Simulation summary

gallium nitride, missing Ga atom, net spin 2 μB at charge -1 and 1 μB at charge -2 / DFT-r2SCAN (remark: such barriers missed their lab check, and real ones can be far lower) / E<sub>b</sub>,n (classical, CC diagram, q = -1 before capture): 0.56 eV / electron capture barrier from Marcus theory (initial charge state -1): 0.33 eV / Marcus barrier height for hole trapping at the defect with charge -2: 0.80 eV
CHCCHCHC/Ir(111) adsorption system / rev-vdW-DF2 / nearest surface Ir distance from adsorbate C: 2.00 Å / length of the longest C-C bond within the adsorbed species: 1.44 Å / d<sub>max</sub>(C-H) within the adsorbate: 1.10 Å
reactant complex of the gas-phase oxidative addition Ru(tmm)(CO)2 + CH3OH → RuH(CH3O)(tmm)(CO)2, singlet; tmm: trimethylenemethane / ωB97X-D3(BJ) / S − S(separated reactants) at 298 K and 1 bar: -159.1 J/(mol K) / total Hirshfeld charge of the reactant 1 fragment: -0.17 e
nickel–molybdenum neutral-atom pair in isolation, lowest electronic state found / scalar-relativistic r2SCAN / highest occupied orbital eigenvalue ε<sub>H</sub> at 1.2 Å: -4.23 eV / highest occupied orbital eigenvalue ε<sub>H</sub> at 1.3 Å: -4.03 eV / highest occupied orbital eigenvalue ε<sub>H</sub> at 1.4 Å: -3.83 eV / highest occupied orbital eigenvalue ε<sub>H</sub> at 1.5 Å: -3.71 eV / highest occupied orbital eigenvalue ε<sub>H</sub> at 1.6 Å: -3.70 eV / highest occupied orbital eigenvalue ε<sub>H</sub> at 1.8 Å: -3.80 eV
hydroxylated monoclinic ZrO2(-111), with 4.5 bridging OH per nm², reaction C4H9O2* + H2 → C4H10O2 + H* at a full inhibitor layer of butanal (bound by butanal + H* → C4H9O*; 3.0 per nm²), 1.33 nm² cell, gas at 10 Pa / transition-state theory on HSE06-D3(BJ)//r2SCAN+rVV10 (remark: r2SCAN+rVV10 missed its lab check on layers' densities and losses; the reference surface relaxed to a lower form) / log10 of the net turnover frequency in s⁻¹ at 150 °C, neglecting competing reactions: -22.6 / log10 of the net turnover frequency in s⁻¹ at 250 °C, neglecting competing reactions: -16.7 / log10 of the net turnover frequency in s⁻¹ at 350 °C, neglecting competing reactions: -12.7 / log10 of the net turnover frequency in s⁻¹ at 450 °C, neglecting competing reactions: -9.9
unimolecular dissociation pathway ZnH(NH<sub>2</sub>)⁻ → NH<sub>2</sub>⁻ + ZnH in vacuum / ωB97M-V//ωB97X-D3(BJ) (remark: not checked against measurements; more diffuse functions might bind the anion more; the ion is at best metastable) / ΔE of dissociation at 0 K: 2.53 eV
chlorine–hafnium neutral-atom pair in isolation, lowest electronic state found, classical scattering by the repulsive part of the potential, by centre-of-mass energy / scalar-relativistic MP2 (remark: not checked against measurements) / momentum-transfer cross section at 100 eV: 4.11 Å² / momentum-transfer cross section at 300 eV: 2.53 Å² / momentum-transfer cross section at 1000 eV: 1.34 Å² / momentum-transfer cross section at 3000 eV: 0.692 Å²
decomposition of adsorbed SiCl<sub>2</sub>N(C(CH<sub>3</sub>)(NCH<sub>3</sub>))(CH<sub>3</sub>) to adsorbed SiClN(C(CH<sub>3</sub>)(NCH<sub>3</sub>))(CH<sub>3</sub>) and adsorbed Cl over the Co/Si-terminated (100) surface of CoSi / harmonic transition-state theory on RPBE//rev-vdW-DF2 / log₁₀ of the forward rate constant k<sub>f</sub> (s⁻¹) at 200 °C: 5.0 / log₁₀ of the forward rate constant k<sub>f</sub> (s⁻¹) at 300 °C: 6.5 / log₁₀ of the forward rate constant k<sub>f</sub> (s⁻¹) at 400 °C: 7.5 / log₁₀(k_−1/s⁻¹), reverse step, per site with θ = 1 for each reacting adsorbate, T = 300 °C: 9.8
dicobalt phosphide (space group Pnma) / rev-vdW-DF2 (remark: not checked against measurements; a lower electronic state may exist) / ΔG<sub>f</sub> at T = 200 °C (harmonic, reference states: solid Co, black P): -0.515 eV/atom / ΔG<sub>f</sub> at T = 300 °C (harmonic, reference states: solid Co, black P): -0.513 eV/atom / ΔG<sub>f</sub> at T = 400 °C (harmonic, reference states: solid Co, black P): -0.511 eV/atom
polar orthorhombic (Pca21) Hf<sub>0.5</sub>Zr<sub>0.5</sub>O<sub>2</sub> with Si on 6.25% of the cation sites, clamped to the polar phase's (111) plane at 0% biaxial strain, in its own lowest orientation, one quasi-random Hf15Zr15Si2O64 cell / r2SCAN+rVV10 (remark: not checked against measurements) / relative energy with respect to the ferroelectric Pca2_1 film: 0.0 meV per formula unit
gas-phase oxidative-addition pathway from CoCl<sub>2</sub> + HCl to CoHCl<sub>3</sub> / ωB97X-D3(BJ) (remark: spin-contaminated; a species has a lower, rearranged form) / ΔS<sub>rxn</sub> at 298 K and 1 bar: -121.5 J/(mol K) / ΔZPE_rxn: 4.3 kJ/mol
amorphous In-Ga-Zn oxide (In:Ga:Zn = 1:2:1), O atom (bonded to 1 In and 3 Zn; 3.04 Å from the defect) at an O vacancy holding one H (charge -1; as H on metal; the missing O was bonded to 1 In, 2 Ga and 1 Zn; nearest metals Ga at 1.6 Å, In at 1.8 Å, Ga at 2.1 Å, Zn at 2.6 Å and Zn at 3.6 Å) / DFT-r2SCAN (remark: such values missed their lab check; a learned potential made the glass; metals trap two of the electrons, and in HSE06 such forms are almost never as stable as charge +1; the sign means little, as η is near 1) / C_Q(¹⁷O): 1.86 MHz / quadrupolar asymmetry: 0.97
amorphous In-Ga-Zn oxide (In:Ga:Zn = 2:1:2), In atom (with a share of the trapped electrons; neighbours O at 2.10, 2.24, 2.32, 2.39 and 2.43 Å; nearest metal In at 2.83 Å; 2.41 Å from the defect) at interstitial H (charge -1; as a hydroxyl; nearest metals Ga at 2.3 Å, In at 2.4 Å, In at 2.6 Å, Zn at 2.7 Å and In at 2.9 Å) / HSE06 ΔSCF on r2SCAN geometries (remark: not checked against measurements; a learned potential made the glass; metals trap two of the electrons, and in HSE06 such forms are almost never as stable as charge +1; without the cell's charged background, about 0.2 eV higher per unit of positive charge) / In 3d core-level shift (CLS) from the mean In binding energy in the pristine film: -0.15 eV
bare Si(100), with buckled dimers (p(2×2)), C atom (bonded to H and C, and to Si of the surface; one of 2 alike) of intact adsorbed C2H2, coverage 0.85 per nm² / HSE06 ΔSCF on r2SCAN+rVV10 geometries (remark: less sure, as electrons probably drifted into a level that the hole pulls down) / E<sub>B</sub>(C 1s) (adsorbate-free surface E<sub>vac</sub> = 0, calibrated to one experimental line): 288.83 eV
coherently strained Rh on Au(110) / DFT-PBEsol (remark: the same calculation in r2SCAN+rVV10 missed its lab check on wetting) / layer 1 addition energy per atom, relative to the equilibrium bulk metal (negative: wets): 1.29 eV / layer-resolved formation energy per atom, ML 2, relative to unstrained bulk metal: 0.36 eV / Δγ = (E<sub>ML</sub>/sub − E<sub>sub</sub> − N E<sub>bulk</sub>)/A: 1.76 J/m² / energy released per atom on forming the first monolayer from free gas-phase atoms (positive if exothermic): 5.38 eV / energy per film atom to move the first monolayer from on top of the substrate to just below its top layer: -0.46 eV
amorphous sp²-bonded BN, one Ne atom / r2SCAN+rVV10 (remark: not checked against measurements; the glass is a bond-switching model; in some cells counted from a lower form of the glass) / solution energy E<sub>sol</sub> at the lowest-energy site (gas-phase reference, negative = bound, median over 5 simulation cells): -0.18 eV / median solution energy over 5 cells with zero-point correction (most favourable site in each, relative to the free gas, negative if bound): -0.17 eV
CCHCCHCO* fragmentation step giving CHCCHC* + CO* on an Ni(111) slab / optB88-vdW//rev-vdW-DF2 (remark: the same calculation in rev-vdW-DF2 missed its lab check) / activation energy from the adsorbed reactant: 0.78 eV
amorphous InGaZnO_x (In/Ga/Zn molar ratio 2/1/3), O atom (bonded to 1 In, 1 Ga and 2 Zn at 1.87 to 2.15 Å), defect-free, quenched sample 2 / HSE06 on r2SCAN geometries (remark: such values missed their lab check; a learned potential made the glass) / C_Q(¹⁷O): 2.32 MHz
gas-phase reaction Ru(C6H6)(chd) → Ru(C6H6) + chd, chd: 1,3-cyclohexadiene / a collision-limit estimate on PBE0-D3(BJ) with Lindemann falloff (remark: not checked against measurements; the products need a change of spin) / lg(k<sub>upper</sub> / s⁻¹) at 300 °C, 100 Pa of N<sub>2</sub>: -11.0
InGaZnO<sub>4</sub> in the amorphous phase, O atom (bonded to 3 In and 1 Ga; 2.92 Å from the defect) at interstitial H (charge +1; as a hydroxyl; nearest metals In at 2.5 Å, In at 2.7 Å, Ga at 2.7 Å, Ga at 2.9 Å and In at 3.1 Å) / HSE06 on r2SCAN geometries (remark: such values missed their lab check; a learned potential made the glass) / C_Q(¹⁷O): -1.54 MHz
O vacancy close to the interface between SiO<sub>2</sub> and the underlying Si<sub>3</sub>N<sub>4</sub>, 0.2 Å into the amorphous Si3N4 from interface 1 / HISS (remark: one site in one model; the glass itself may hold the carrier; the defect moves or rebonds away from this site; the same calculation in HSE06 missed its lab check) / (+2/0) charge transition level above the a-Si<sub>3</sub>N<sub>4</sub> VBM: 0.16 eV
bare TiSi<sub>2</sub> (001) substrate (C54 phase), N atom (bonded to 2 C and Hf, and to Ti of the surface; one of 2 alike) of intact adsorbed HfCp(NMe2)3, coverage 0.64 per nm² / r2SCAN ΔSCF on r2SCAN+rVV10 geometries (remark: not checked against measurements; the thin slab distorts; the surface is metastable, as it has a lower form; partly dissociated, with a bond stretched by over 18%) / work-function-corrected N 1s BE shift (adsorbate-free surface Φ added) relative to N coordinated to 2 C and one Hf in tris(dimethylamino)cyclopentadienylhafnium vapor: -0.74 eV / initial-state part of the N 1s shift (relative to N bonded to 2 C and Hf in gaseous HfCp(NMe2)3, after adding the adsorbate-free surface's work function): 1.28 eV / final-state (screening) part of the N 1s shift (relative to N bonded to 2 C and Hf in gaseous HfCp(NMe2)3, after adding the adsorbate-free surface's work function): -2.02 eV
α-cristobalite SiO2(101) with 4.9 single silanols per nm², Cl atom (bonded to Ge; accepting an H bond from O; one of 2 alike) of intact adsorbed GeCl2, coverage 0.61 per nm² / r2SCAN+rVV10 / d(Cl–Ge): 2.25 Å / H···A contact length of the accepted hydrogen bond (D = O): 2.37 Å / z coordinate relative to the highest non-hydrogen atom of the slab without adsorbate: 1.5 Å
a-WO<sub>3</sub> with 4.1 OH/nm² (W native oxide model), reaction O-H* + Hf(NMe2)4 → O-Hf(NMe2)3* + HNMe2 (Hf(NMe2)4 = tetrakis(dimethylamido)hafnium) at a full inhibitor layer of trimethoxy(propyl)silane (bound by Si(nPr)(OMe)3 + H* → SiC5H13O2* + CH4O; 2.0 per nm²), 1.46 nm² cell, gas at 10 Pa / transition-state theory on rev-vdW-DF2//r2SCAN+rVV10 (remark: not checked against measurements; from a constrained structure, not a true saddle; its electronic state is in doubt; one patch of a glass that a learned potential made; with estimated vibrations) / Arrhenius activation energy of the reaction from the adsorbed state at 250 °C: 1.01 eV / log k (base 10, k in s⁻¹) for the surface reaction from the adsorbed state at 250 °C: 3.7